Calculated properties

According to RPBE//rev-vdW-DF2, NH2 adsorbed on Rh(111) precovered with 4.0 NH per nm² (1.01 nm² cell) (remark: the same calculation in rev-vdW-DF2 missed its lab check on clean surfaces) has a formation energy w.r.t. NH₃(g) + H₂(g) of 0.37 eV and a change in adsorption energy relative to the clean surface (positive = weaker binding) of 0.29 eV.

At the RPBE//rev-vdW-DF2 level, CHF₂ on Ir(211) (remark: the same calculation in rev-vdW-DF2 missed its lab check) shows an E_f [HF(g)/CH₄(g)/H₂(g) reference] of 2.02 eV.

At the r2SCAN level, N on O's site in amorphous In-Zn oxide (In:Zn = 1:2) (mean over sites, Fermi level at the conduction band minimum, against ½N2 and ½O2) (remark: a learned potential made the glass; not checked against measurements, and a related check on crystals missed) shows a ΔEf (charge +1) of 4.93 eV and a ΔEf (charge -1) of 4.27 eV.

At the r2SCAN level, interstitial O in amorphous In-Ga-Zn oxide (In:Ga:Zn = 3:2:1) (at a site where it rests at charge 0 as a peroxide ion, with O bonded to Zn at 2.10 Å, In at 2.13 Å, In at 2.37 Å, and O bonded to Ga at 2.08 Å, In at 2.27 Å, In at 2.58 Å, Fermi level at the conduction band minimum, against ½O2) (remark: a learned potential made the glass; not checked against measurements, and a related check on crystals missed; one site in one model) shows a ΔEf (charge 0) of 0.76 eV and a ΔEf (charge -2) of -0.34 eV.